When SrGaSn (P63/mmc) (r2SCAN structure) is calculated with r2SCAN + Boltzmann transport with a constant relaxation time (remark: this method missed its lab check on Hall coefficients for a constant mean free path; so anisotropic that a polycrystal's value can lie far from the mean), the ordinary RH at 295 K (H ∥ a, low-field limit, negative if electron-like) is -6.93 ×10⁻¹⁰ m³/C, the ordinary Hall resistivity per unit field ρH/B at 295 K for weak B along c (negative for electron-like conduction) is -0.310 ×10⁻¹⁰ m³/C and the direction-averaged ordinary low-field Hall coefficient RH at 295 K (negative for electrons) is -4.72 ×10⁻¹⁰ m³/C.